First-principles data

r²SCAN+rVV10 run on rhombohedral Ni₃Se₂(011̄2)/tetragonal ZrO₂(100), lattice match 2 (remark: this method failed a lab check: work of separation) finished: ideal work of separation (W_sep) = 0.326 J/m^2
r²SCAN+rVV10 run on TiO₂(101) [I4₁/amd]/trigonal SnSe₂(0001) finished: ideal work of separation (W_sep) = 0.274 J/m^2, shortest interatomic distance across the interface = 2.92 Å, interface dipole (ID) = 0.138 eV
r²SCAN+rVV10 run on cubic ScAl₃(100)/monoclinic ZrSe₃(001) (remark: this method failed a lab check: work of separation) finished: ideal work of separation (W_sep) = 1.18 J/m^2
r²SCAN+rVV10 run on monoclinic Sb₂AsS₂(201̄)/orthorhombic Ba₃P₄(010) finished: ideal work of separation (W_sep) = 0.655 J/m^2, shortest interatomic distance across the interface = 2.65 Å, interface dipole (ID) = 1.25 eV
r²SCAN+rVV10 run on orthorhombic Ag₂GeS₃(100)/trigonal PtS₂(0001) finished: ideal work of separation (W_sep) = 0.296 J/m^2, shortest interatomic distance across the interface = 3.00 Å, interface dipole (ID) = 0.357 eV
r²SCAN+rVV10 run on anti-Ruddlesden-Popper Ca₄P₂O(001)/cubic YNiBi(110), lattice match 2 finished: ideal work of separation (W_sep) = 1.00 J/m^2, shortest interatomic distance across the interface = 2.85 Å, interface dipole (ID) = -0.878 eV
r²SCAN+rVV10 run on hexagonal GaN(101̄0)/fergusonite NdNbO₄(110), lattice match 2 finished: ideal work of separation (W_sep) = 1.42 J/m^2, shortest interatomic distance across the interface = 1.89 Å, interface dipole (ID) = 1.89 eV
r²SCAN+rVV10 run on rhombohedral AgInO₂(011̄2)/hexagonal BN(0001) finished: ideal work of separation (W_sep) = 0.456 J/m^2, shortest interatomic distance across the interface = 1.58 Å, interface dipole (ID) = -0.0382 eV